First-principles data

- tetragonal ScCo2Ga (space group P4/mmm, No. 123): r2SCAN interband ε2 (0.5 eV) 51, interband ε2 (0.75 eV) 51, interband ε2 (1 eV) 27, interband ε2 (1.25 eV) 24, interband ε2 (1.5 eV) 29, interband ε2 (2 eV) 28
- Ca2PbNpO6 (space group R3): r2SCAN+U electrons per atom (filled shells, Np 5f) 3.5, band centre from the valence band top (filled shells, Np 5f) -1.75 eV, electrons per atom (filled shells, O 2p) 4.9, band centre from the valence band top (filled shells, O 2p) -2.40 eV
- monoclinic YScC (space group C2/m, No. 12): r2SCAN+rVV10 nearest neighbours (Sc–C) 2.28 Å, nearest neighbours (Y–C) 2.47 Å
- rhombohedral Sr2EuSbO6 (space group R-3, No. 148): r2SCAN sizes of spin moments (with spin-orbit coupling, Eu) 5.89 μB, net spin moment (with spin-orbit coupling) 5.98 μB per formula unit
- cubic Ti6PtSn (space group Pm-3, No. 200): r2SCAN (remark: metallic, and in good metals electrons carry most of the heat) electronic thermal conductivity by Wiedemann Franz at 300 K 6.0 W/(m K), bulk over shear modulus 2.05, longitudinal sound speed 5.60 km/s, transverse sound speed 3.05 km/s, mean sound speed 3.40 km/s, Debye temperature 395 K, minimum lattice thermal conductivity 0.99 W/(m K)
- triclinic In2SnS5 (space group P1, No. 1): r2SCAN+rVV10 distance to the next valence band 0.23 eV
- orthorhombic YScRh (space group Pnma, No. 62): r2SCAN calculated band gap 0.00 eV
- monoclinic SrSnV2O8 (space group C2/c, No. 15): r2SCAN + spin-orbit coupling valence spin splitting 0.00 meV, valence spin splitting coefficient α 0.00 eV Å, conduction spin splitting 0.00 meV, conduction spin splitting coefficient α 0.00 eV Å
- monoclinic BaAuVTe3 (space group P2_1/m, No. 11): r2SCAN+rVV10 states at the Fermi level 0.36 per eV per atom
- Y3PSe2 (space group Immm): r2SCAN mean Bader charge (Y) 1.75 e, mean Bader charge (P) -2.14 e, mean Bader charge (Se) -1.56 e
- URu2Zn (space group P4/mmm): r2SCAN reflectance (450 nm) 51 %, reflectance (550 nm) 58 %, reflectance (633 nm) 60 %, reflectance (650 nm) 60 %
- LiBaAcO3 (space group Cmcm): r2SCAN shifted to the HSE06 gap refractive index at long wavelengths 1.90, electronic permittivity 3.62, refractive index at 589 nm 1.94, birefringence at long wavelengths 0.051, birefringence at 589 nm 0.054, Abbe number 36